* reactant complex of the gas-phase oxidative addition Ir(acac)(CO) + HI → IrH(acac)I(CO), singlet; acac: acetylacetonate: PW6B95-D3(BJ)//ωB97X-D3(BJ) (remark: not checked against measurements) ΔH(298 K) relative to separated reactants -122.0 kJ mol⁻¹
* gas-phase ion-pair dissociation e⁻ + MoClBr2 → MoBr2⁺ + Cl⁻ + e⁻: B2GP-PLYP-D3(BJ)//ωB97X-D3(BJ) (remark: not checked against measurements) thermodynamic threshold energy at 0 K 8.79 eV
* the gas-phase protolysis RhH(CO)4 + CH3OH → Rh(CH3O)(CO)4 + H2: ωB97X-D3(BJ) Rh-O distance (new bond, first product) 2.01 angstrom, Mayer bond order (MBO) of the newly formed Rh–O bond in the first product 0.80, q_Hirshfeld(Rh) in product 1 0.27 e, H–H bond distance (new bond, second product) 0.76 angstrom, second-product Mayer bond order for the new H-H bond 1.00
* bare ruthenium(0001), reaction Ti(NMe2)4 → Ti(NMe2)3* + NMe2* (Ti(NMe2)4 = tetrakis(dimethylamido)titanium) at a full inhibitor layer of (dimethylamino)trimethylsilane (bound by SiMe3(NMe2) → SiC5H14N* + ½ H2; 1.9 per nm²), 1.57 nm² supercell, gas pressure 10 Pa: transition-state theory on r2SCAN+rVV10 (remark: not checked against measurements; from a constrained structure, not a true saddle; the inhibitors move aside, over an unknown barrier; the product can fall back, so it assumes a further step that takes 1 s; the top may be a constrained point on the way into the layer; with estimated vibrations) common logarithm of the net per-site reaction rate in s⁻¹ at 150 °C, competition from other reactions ignored -15.4, common logarithm of the net per-site reaction rate in s⁻¹ at 250 °C, competition from other reactions ignored -16.4, common logarithm of the net per-site reaction rate in s⁻¹ at 350 °C, competition from other reactions ignored -17.0
* one Li atom adsorbed on 6% biaxially tensile-strained free-standing pristine graphene: HSE06+rVV10 on r2SCAN+rVV10 geometries (remark: the same calculation in r2SCAN+rVV10 missed its lab check) adsorption energy at the most stable site, relative to the isolated atom (positive = bound) 1.86 eV, ETS − E_free atom for penetration through the sheet 3.20 eV
* an isolated pair of neutral Zn and Ta atoms, lowest electronic state found, head-on collision, by centre-of-mass energy: scalar-relativistic r2SCAN (remark: not checked against measurements) minimum approach distance at an energy of 300 eV 0.868 angstrom, minimum approach distance at an energy of 1000 eV 0.653 angstrom, minimum approach distance at an energy of 3000 eV 0.4784 angstrom
* a-InGaZnO (In:Ga:Zn = 2:2:1), O atom (bonded to 1 In and 2 Ga at 1.85 to 2.15 Å), defect-free, melt-quenched sample 7: DFT (r2SCAN) (remark: such values missed their lab check; a learned potential made the glass) ¹⁷O C_Q 5.19 MHz, EFG asymmetry parameter η 0.84
* gas-phase dissociative electron attachment e⁻ + AlHPh → AlPh + H⁻: PBE0-D3(BJ)//ωB97X-D3(BJ) (remark: not checked against measurements) thermodynamic threshold energy at 0 K 1.42 eV
* a bilayer of MoSSe (Se-Mo-S from the bottom) on MoSSe (S-Mo-Se from the bottom) midway between AbA BaB and AbA CbC stacking, sites lettered from the bottom, anions in capitals: DFT (LDA) (remark: not checked against measurements) ΔE relative to AbA BaB stacking 34.26 meV per unit cell, vdW gap d_vdW (atomic plane to atomic plane) 3.287 angstrom
* a-InGaZnO4 at a low density of 4.75 g/cm³, H atom (neighbours Ga at 1.62 Å (which has 3 O), Zn at 1.88 Å (3 O); nearest O at 2.55 and 2.59 Å) at an O vacancy holding two H (charge 0; as two H on metals; the missing O was bonded to 2 In, 1 Ga and 1 Zn; nearest metals In at 2.0 Å, Ga at 2.3 Å, In at 2.5 Å, Zn at 2.5 Å and Zn at 3.4 Å): DFT (r2SCAN) (remark: such values missed their lab check, which had only other elements; a learned potential made the glass) ²H NMR quadrupolar coupling parameter C_Q 0.067 MHz, EFG asymmetry parameter η 0.19
* polar orthorhombic (Pca21) HfO2 with Al on 12.5% of the cation sites and compensating vacancies on 3.12% of the O sites, stress-free, one quasi-random Hf28Al4O62 cell: r2SCAN+rVV10 (remark: not checked against measurements; a more distorted form of the stress-free polar phase is lower; uncertain, as one strain is very soft) K_VRH 167 GPa, isotropic aggregate shear modulus, (GV + GR)/2 87 GPa
* AlN, oxygen on the nitrogen site (O_N), defects of charge +1 at 1×10²⁰ cm⁻³, 300 K, single-mode relaxation time approximation, no scattering by free electrons or holes: r2SCAN + T-matrix and Boltzmann transport (remark: this method missed its lab check on dopants that give free carriers; the defect's scattering is probably a little low) frequency below which phonons carry 50% of the heat 4.8 THz, phonon mean-free-path threshold below which 50% of heat conduction occurs 360 nm
* [In(C4H5O6)(H2O)5]²⁺ dissolved in water, octahedral, singlet, ligand bound by 1 carboxyl O, protonated at alcohol O ×2 and carboxyl O; ligand, in any protonation state: L-tartrate: B3LYP-D4/C-PCM with no outer waters In–O(carboxyl) distance 2.138 angstrom, shortest In–O(water) distance 2.195 angstrom, longest In–water bond distance 2.222 angstrom
* amorphous In-Ga mixed oxide with a molar In-to-Ga ratio of 1:5, O atom (of a hydroxyl; neighbours Ga at 1.86 Å (which has 4 O), Ga at 1.96 Å (5 O); H at 0.982 Å; 0.98 Å from the defect) at interstitial H (charge +1; as a hydroxyl; nearest metals Ga at 2.3 Å, Ga at 2.4 Å, Ga at 2.5 Å, Ga at 2.8 Å and Ga at 3.4 Å): r2SCAN ΔSCF (remark: a learned potential made the glass; includes a lasting rearrangement of the glass; without the cell's charged background, about 0.2 eV higher per unit of positive charge) O 1s core-level binding energy shift relative to the O average in the defect-free film 1.36 eV
* amorphous In-Zn mixed oxide with a molar In-to-Zn ratio of 1:5, O atom (bonded to 3 In and 1 Zn; 2.89 Å from the defect) at an O vacancy holding two H (charge +2; as one H on metal and a hydroxyl; the missing O was bonded to 1 In and 3 Zn; nearest metals Zn at 1.9 Å, Zn at 2.2 Å, In at 2.3 Å, Zn at 2.8 Å and Zn at 3.1 Å): DFT (r2SCAN) (remark: not checked against measurements; a learned potential made the glass; without the cell's charged background, about 0.2 eV higher per unit of positive charge; with the core hole its sign may differ) initial-state O 1s core-level shift (CLS) from the mean O binding energy in the defect-free film 0.02 eV, defect-induced initial-state shift in the O 1s binding energy of the same atom 0.03 eV
* gas-phase reaction RuCpEt(CO)2 + H2O → RuEt(OH)(CO)2 + CpH: CCSD(T)//PBE0-D3(BJ) (remark: not checked against measurements) enthalpy change of the reaction at 298 K 194.9 kJ mol⁻¹
* gaseous SnBr2, name: tin dibromide: ωB97X-D3(BJ) harmonic wave number ν̃ of vibration 1 of 3 in order of increasing energy 85 cm-1, harmonic wave number ν̃ of vibration 2 of 3 in order of increasing energy 256 cm-1, harmonic wave number ν̃ of vibration 3 of 3 in order of increasing energy 265 cm-1
* an O vacancy in amorphous Ga-Zn oxide (Ga:Zn = 1:5), 150-atom sample no. 7: DFT (r2SCAN) (remark: a learned potential made the glass; not checked against measurements; the RPA puts such levels lower in energy; corrected for the glass's own relaxation) depth of the thermodynamic transition level ε(+2/0) below the CBM, using the most stable site for each charge -0.30 eV
* CH3N(a) → CH2N(a) + H(a) on RhAl(110)-Al/Rh: optB88-vdW//rev-vdW-DF2 (remark: the same calculation in rev-vdW-DF2 missed its lab check) activation barrier relative to the adsorbed reactant 0.98 eV
* Pd2LuGe in #62, DFT structure at the r2SCAN level, a axis longest and c shortest: DFT (PBEsol) a-axis ρ₀λ figure of merit in the constant-mean-free-path approximation 40.1 ×10⁻¹⁶ Ω m², product of bulk resistivity and electron mean free path for current along b, with constant mean free path 21.4 ×10⁻¹⁶ Ω m², (ρ₀λ)_c, constant mean free path 42.9 ×10⁻¹⁶ Ω m², resistivity times electron mean free path (same λ for all states, from the directional mean of the conductivity) 31.6 ×10⁻¹⁶ Ω m²
* the gas-phase dissociative ionization e⁻ + InMe(OEt) → In(OEt) + CH3⁺ + 2 e⁻: PBE0-D3(BJ)//ωB97X-D3(BJ) (remark: not checked against measurements) thermodynamic threshold energy at 0 K 10.67 eV
* aqueous Al-N scission with H2PO4⁻ as the etching species (Al(OH)2(H2O)-NHAl(OH)2(H2O) cluster for AlN), 3 added explicit waters, c(etchant) = 1 mol/L, via initial addition of the new group to the metal: ωB97M-V/SMD//B3LYP-D4 (remark: this method missed its lab check; the metal has fewer neighbors than in many solids, so may react far more easily than its film; the metal may hold too few waters; ωB97M-V's barriers on metals are below measured ones; forms with a further bridge, which can be much lower, were left out) gas-phase electronic contribution to the activation free energy at 25 °C -37.9 kJ mol⁻¹, continuum solvation contribution to the Gibbs energy of activation at 25 °C 89.7 kJ mol⁻¹, ΔZPE term of the free-energy barrier ΔG‡ at 25 °C -9.2 kJ mol⁻¹, finite-temperature enthalpy correction to the Gibbs free energy barrier (without ZPVE) at 25 °C -0.9 kJ mol⁻¹, −TΔS‡ at 25 °C 2.4 kJ mol⁻¹
* layered hexagonal phase of Al0.75Sc0.25N with an yttrium cation fraction of 16.7%, constrained to stay flat, εxx = εyy = +1% referred to the wurtzite phase's (0001) plane, one SQS realization, Al28Sc12Y8N48: r2SCAN+rVV10 effective coordination number around Al 3.6, average bond length of Al 1.897 angstrom, effective coordination number around Y 4.5, average bond length of Y 2.202 angstrom, effective coordination number around Sc 4.4, average bond length of Sc 2.081 angstrom
* the reaction cyclo[C(CH2CH3)(SiI3)CHCHCHCH]* → cyclo[C(CH2CH3)(SiI2)CHCHCHCH]* + I* on Ru/Si-terminated CsCl-type RuSi(110): harmonic transition-state theory on optB88-vdW//rev-vdW-DF2 (remark: the same calculation in rev-vdW-DF2 missed its lab check on barriers) log10(k1/s⁻¹), forward step, T = 200 °C 8.9, log10(k1/s⁻¹), forward step, T = 300 °C 9.5, log10(k1/s⁻¹), forward step, T = 400 °C 10.0, log10 of the reverse rate coefficient in s⁻¹ per surface site at 300 °C, for unit coverages of the reacting species -7.8, log10 γ at 300 °C, γ = reaction probability per gas-surface collision 0.0
* α-cristobalite SiO2(101) with a single-silanol density of 4.9 nm⁻², band of the antisymmetric Mo-Cl stretch of Cl bonded to Mo (the higher in wavenumber of 2 such; one mode per cell) at the reacting site before the step O-MoCl4* + NH3 → O-MoCl3(NH2)* + HCl (earlier: MoCl5 binds at O-H and loses Cl as HCl), cell area 1.6 nm²: DFT (PBEsol) (remark: such values missed their lab check in r2SCAN+rVV10) harm. freq. 435 cm-1
* Se(NCO) + Cl channel of gas-phase SeCl(NCO) dissociation: CCSD(T)//ωB97X-D3(BJ) (remark: not checked against measurements) bond dissociation energy D_0 2.46 eV
* the reaction H2* + O* → OH* + H* on Si-terminated Mo3Si(110): rev-vdW-DF2 (remark: not checked against measurements) ΔE of reaction with adsorbates at infinite separation 0.16 eV
* GaN(10-10), initially unterminated, after 2.0 N/nm² were exchanged for 3 Cl each, 0.99 nm² surface cell: r2SCAN+rVV10 (remark: from a provisional projection) pre-modification mean ICOHP of the back bonds to N that survive, at surface Ga that becomes bonded to 1 added Cl -6.12 eV, average Ga-N back-bond ICOHP after surface modification (unbroken bonds, surface Ga with 1 added Cl) -5.57 eV
* amorphous Al2O3, one Ne atom, at one cell's lowest site, centred 2.51 Å from the nearest atom of the undisturbed glass, closest contact Ne to O 2.60 Å, at rest: r2SCAN+rVV10 (remark: a learned potential made the glass) net Bader charge of the neon atom -0.05 e, greatest distance moved by any atom of the glass 0.09 angstrom, host strain energy 0.02 eV
* sinoite (Si2ON2), iridium on the silicon site (Ir_Si): DD-RSH-CAM nearest-neighbour distance dNN of Ir (neighbour: O), charge +2 1.78 angstrom, displacement of Ir from the lattice site in charge state +2 0.16 angstrom, nearest-neighbour distance dNN of Ir (neighbour: O), charge +1 1.78 angstrom, displacement of Ir from the lattice site in charge state +1 0.22 angstrom, nearest-neighbour distance dNN of Ir (neighbour: O), charge 0 1.87 angstrom, displacement of Ir from the lattice site in charge state 0 0.28 angstrom
* zinc-blende GaAs in F-43m, vacancy of As next to a vacancy of Ga, charge +1, spin 1/2, about Cs symmetry, nucleus: Ga with 4 As at 2.45 to 2.47 Å, 2.45 Å from the atom with the most spin: r2SCAN on HSE06 geometries (remark: sensitive to the k-mesh; the isotropic part lacks core polarization; in a test radical the isotropic part was over 25% off the all-electron value) isotropic hyperfine parameter a(⁶⁹Ga) -37.6 MHz, dipolar hyperfine coupling T(⁶⁹Ga) (A∥ = A_iso + 2T) 2.45 MHz
* 2H-MoSe2 (P63/mmc) with 6.25% of the Se atoms replaced by As (2.0×10²¹ cm⁻³), layered bulk crystal, periodic neutral dopants, pristine r2SCAN+rVV10 cell, no SOC: HSE06 on r2SCAN+rVV10 geometries (remark: not checked against measurements; the sampled k-points may miss some valleys) distance of EF below the VB edge (undoped host, equal number of holes, jellium countercharge) 0.482 eV